Mg₄SnGe (P4/mmm, no. 123) | r²SCAN shifted to the HSE06 gap | ordinary-ray index of refraction at a wavelength of 589 nm: 5.18 | refractive index along the c axis at 589 nm: 5.09
TiVFe₄ (F4̄3m, no. 216) | r2SCAN | titanium 3d density of states at the Fermi energy per eV per titanium atom: 1.43 | vanadium 3d density of states at the Fermi energy per eV per vanadium atom: 1.65 | iron 3d density of states at the Fermi energy per eV per iron atom: 0.77
Fe₅As (Cmmm, no. 65) | r2SCAN | per-atom electron population of the occupied Fe(3d) states: 6.8 | mean energy of the filled iron 3d states measured from the Fermi level: -2.69 eV | per-atom electron population of the occupied As(4s) states: 1.7 | mean energy of the filled arsenic 4s states measured from the Fermi level: -12.43 eV | per-atom electron population of the occupied As(4p) states: 3.9 | mean energy of the filled arsenic 4p states measured from the Fermi level: -5.27 eV
NaCm2F8 (C2/m) | HSE06 | computed band gap E_g: 0.00 eV